Computed values

We ran DFT (PBEsol) on Si-site Sb in dinickel orthosilicate spinel (1 in 4) and found that its lattice parameter a is 8.164 angstrom, its mean dopant-site bond length (CN = 4) is 1.997 angstrom and its relative change in volume per atom is 5.420 %.